Calculated properties

TeO3 (space group R-3c), Pd substituting for Te, 1 in 8 / mBJ / net spin moment of the cell: 2 μB / largest spin moment on one atom: 0.252 μB